Calculated properties

bixbyite In2O3 (space group Ia-3), Zn on In's site next to a vacancy of In, on the In site with 6 O neighbours at a mean 2.18 Å and the In site with 6 O neighbours at a mean 2.19 Å, net spin 0 μB at charge -2 and 1 μB at charge -3, in a metastable form at charge -2 by DFT (r2SCAN) (remark: one charge is never the lowest (negative U); a lower electronic state was found; the pair isn't bound at some charges; such values missed their lab check) → relaxation energy in charge state -2, from the equilibrium geometry of charge state -3 1.06 eV
AlN, hydrogen interstitial defect paired with substitutional boron on the aluminum site, overall spin moment 1 μB when the defect charge is 0, 0 μB when it is -1, metastable arrangement when it is 0 by HISS (remark: one charge is never the lowest (negative U); such values missed their lab check) → relaxation energy in charge state 0, from the equilibrium geometry of charge state -1 0.91 eV, Huang–Rhys factor S for relaxation in charge state 0 from the geometry of charge state -1 13, ħΩ (charge 0, 0/-1 configuration coordinate) 63 meV, relaxation energy in charge state -1, from the equilibrium geometry of charge state 0 0.93 eV, Huang–Rhys factor S for relaxation in charge state -1 from the geometry of charge state 0 13, ħΩ (charge -1, 0/-1 configuration coordinate) 66 meV
GaN, vacant gallium site paired with substitutional zinc on the gallium site, total spin moment of 1 μB in the +1 charge state and 0 μB in the 0 charge state by hybrid DFT (HSE06) (remark: the same atoms are lower as another defect; such values missed their lab check) → relaxation energy in charge state +1, from the equilibrium geometry of charge state 0 0.54 eV, Huang–Rhys factor S for relaxation in charge state +1 from the geometry of charge state 0 13, ħΩ (charge +1, +1/0 configuration coordinate) 34 meV, relaxation energy in charge state 0, from the equilibrium geometry of charge state +1 0.68 eV, Huang–Rhys factor S for relaxation in charge state 0 from the geometry of charge state +1 16, ħΩ (charge 0, +1/0 configuration coordinate) 37 meV